First-principles data

HSE06@PBE gives SnSi5Ge6 [Cm] (+2.4% uniaxial strain along [100]) a calculated band-gap energy of 0.69 eV.

PBE+U predicts that Zr3TiSe8 [Pmm2] has a V/N of 23.9 A^3/atom.